* a-Al2O3 (7.2 OH/nm²), reaction [C4H7O2]* + MoO2Cl2 → Cl* + [C4H7O2]MoO2Cl* at a full inhibitor layer of butanoic acid (bound by nPrCOOH + OH* → C4H7O2* + H2O; 4.5 per nm²), 1.11 nm² cell: r2SCAN+rVV10 (remark: an unconfirmed saddle; one patch of a glass that a learned potential made; the slab has a lower form) Bader charge of the reacting Al atom at the transition state 2.58 e, Bader charge of the reacting O atom at the transition state -1.30 e, Bader charge of the reacting Mo atom at the transition state 2.54 e, Bader charge of the reacting Cl atom at the transition state -0.60 e
* otherwise uncovered (10-10) surface of AlN, reaction H* + H* → H2(g) (recombinative desorption) at two bonded surface atoms (Al-H and N-H), 1.23 nm² cell: r2SCAN+rVV10 Bader charge of the reacting Al atom at the transition state 2.49 e, Bader charge of the reacting N atom at the transition state -2.30 e
* amorphous Si3N4 with surface densities of 4.3 NH2 and 4.3 NH per nm², reaction N-H* + AlMe2(OiPr) → N-AlMe(OiPr)* + CH4 (AlMe2(OiPr) = isopropoxodimethylaluminium), 1.16 nm² cell: r2SCAN+rVV10 (remark: one patch of a glass that a learned potential made; the slab has a lower form) Bader charge of the reacting Al atom at the transition state 2.48 e, Bader charge of the reacting C atom at the transition state -0.61 e
* a-SiO2 with 4.1 OH/nm², reaction O-H* + (O)2Al(OiPr)* → (O)3Al* + iPrOH (later ligand exchange; following O-H* + AlMe2(OiPr) → O-AlMe(OiPr)* + CH4 and then O-H* + O-AlMe(OiPr)* → (O)2Al(OiPr)* + CH4; the grafted Al is bonded to two O, one OH and one Si of the surface), 1.45 nm² cell: r2SCAN+rVV10 (remark: one patch of a glass that a learned potential made) Bader charge of the reacting Al atom at the transition state 2.58 e